Calculated properties

| compound | space group | system | method | remark | result |
|---|---|---|---|---|---|
| (110)-oriented BaAgAsTe3 surface | P21/m | 3.9 Å film | rev-vdW-DF2 | doubtful: it includes the strain energy of another functional's geometry | E_surf 0.46 J/m² |
| Ni3Zn2B | C2/m | Ga-on-B substitution, 1 in 6 | WC | - | near-Fermi-level density of states (DOS, window half-width ≈ 0.4 eV) 0.420 states/eV per atom |
| MnFe3PtPd | - | (110)-oriented slab, about 8 Å thick (on the ordered crystal's own axes) | DFT (r2SCAN) | doubtful | workfunction 4.82 eV |
| (110)-oriented Mg2SeTe surface | I-42d | 17.5 Å film | DFT (r2SCAN) | - | calculated lowest direct bandgap 3.120 eV |